Calculated properties

Within hybrid DFT (HSE06), Cu<sub>Si</sub> in quartz (silicon dioxide) [P3<sub>2</sub>21, no. 154] (charge -2, spin 1/2, about C2 symmetry, nucleus: O with 1 Si at 1.55 Å and 1 Cu at 1.87 Å, 1.87 Å from the atom with the most spin, mean of 2 alike) is found to have an isotropic ¹⁷O hyperfine coupling a of -21.5 MHz, an axial ¹⁷O hyperfine coupling b (A∥ = a + 2b) of -8.32 MHz, a quadrupole coupling eQVzz/h of ¹⁷O of -3.04 MHz, a field-gradient asymmetry η of 0.66, a net spin on the atom (in its Voronoi cell) of 0.044 electrons and a net s spin on the atom (in its PAW sphere) of 0.003 electrons.
Within r²SCAN on HSE06 geometries, N on O's site next to Si on Hf's site in monoclinic HfO2 [P21/c] (charge 0, spin 1/2, on the O site with 4 Hf at a mean 2.20 Å, about C1 symmetry, nucleus: O with 3 Hf at 2.03 to 2.11 Å, 2.62 Å from the atom with the most spin) (remark: this charge is never the stable one; in a test radical the isotropic part was over 25% off the all-electron value) is found to have an isotropic ¹⁷O hyperfine coupling a of -3.93 MHz and an axial ¹⁷O hyperfine coupling b (A∥ = a + 2b) of -2.29 MHz.
Within DD-PBE0 on HSE06 geometries, a H<sub>i</sub>-Ge<sub>Al</sub> pair in corundum (aluminium oxide) (charge -1, spin 1/2, about C3 symmetry, nucleus: O with 3 Al at 1.80 to 1.90 Å, 2.46 Å from the atom with the most spin, mean of 3 alike) is found to have an isotropic ¹⁷O hyperfine coupling a of -52.1 MHz, an axial ¹⁷O hyperfine coupling b (A∥ = a + 2b) of -10.2 MHz, a quadrupole coupling eQVzz/h of ¹⁷O of 2.51 MHz and a net spin on the atom (in its Voronoi cell) of 0.068 electrons.